DFT results

LaYO2(O2) (space group Cm) / DFT-HSE06 / modulus of elasticity (HSE06) 152 GPa / rigidity modulus 58 GPa / B_0 140 GPa / Debye temperature 437 K
O7Sr3Zr2 (space group I4/mmm) / r2SCAN+rVV10 / formation energy -3.51 eV per atom